| Crystal | System | Theory | Remark | Result |
|---|---|---|---|---|
| thermal ALD of Ni on Ni(111) using nickelocene followed by HCOOH | doses: 10 Pa for 2 s then 100 Pa for 10 s, with 5 s purges | a mean-field microkinetic model on rev-vdW-DF2 (worse than guessing on published processes) | this model missed its lab check; may miss an oxide, with no Hubbard U; the model has no sink for the precursor's carbon, so any that stays limits growth; no growth of Ni, with solid C favoured; that may be false, as this functional puts deposition too far uphill; a gap in growth may be false, as a full layer can jam in the model | net Ni growth per cycle (100 °C) 0.018 atoms/nm²; net Ni growth per cycle (200 °C) 0.00 atoms/nm²; net Ni growth per cycle (300 °C) 0.00 atoms/nm² |
| NiSi thermal ALD on Ni/Si-terminated NiSi(111) using Ni(allyl)Cp followed by SiH2I2 | doses: 10 Pa for 2 s then 100 Pa for 10 s, with 5 s purges | a mean-field microkinetic model on optB88-vdW//rev-vdW-DF2 (worse than guessing on published processes) | this model missed its lab check; the model has no sink for the precursor's carbon, so any that stays limits growth; some by-products' volatility is assumed; no growth of NiSi, with solid C favoured; that may be false, as this functional puts deposition too far uphill | net Ni growth per cycle (100 °C) 0.0095 atoms/nm²; net Si growth per cycle (100 °C) -0.0063 atoms/nm²; net Ni growth per cycle (200 °C) 0.047 atoms/nm²; net Si growth per cycle (200 °C) 0.030 atoms/nm² |